Computed values

Co_4/Si(100)-p(2×2), clean, asymmetric dimers by r2SCAN+rVV10 (remark: this method missed its lab check; reactions weren't searched for, so a lower one may exist) -> energy of the surface-bond-breaking configuration relative to the lowest-energy intact configuration -0.75 eV
3-atom In cluster on α-cristobalite SiO₂(101) at 4.9 F nm⁻² by r2SCAN+rVV10 (remark: this method missed its lab check; reactions weren't searched for, so a lower one may exist) -> energy of the surface-bond-breaking configuration relative to the lowest-energy intact configuration -0.28 eV